{"compound": "trigonal Fr₃KSe₂O₆", "space_group": "P3̄m1", "method": "DFT-r2SCAN", "V/N [A^3/atom]": 24}